PBE0-D3(BJ) predicts that gaseous Ag(acac) (acac: acetylacetonato) has a r(Ag-O) between the central atom and the ligand of 2.173 angstrom, an IAO partial charge of the central Ag atom of 0.75 e and a QTAIM atomic charge q(Ag) at the central atom of 0.70 e.